DFT (r2SCAN) predicts that CuInZrSe3 (space group P21/m, no. 11) has a lowest optical phonon frequency at Γ (imaginary shown as negative) of 28.24 cm-1.

LAK gives Ag2HgSnS3Se (space group Cm) an enthalpy of formation of -0.34 eV per atom.

DFT-LDA predicts that ZrMo2N3 (space group P4/mmm, no. 123) (remark: doubtful: it includes the strain energy of another functional's geometry) has an enthalpy of formation of -1.02 eV per atom.

PBE0-1/3 gives MgCd2ZnS2O2 (space group Pm) an atomic volume of 17.9 Å³ per atom.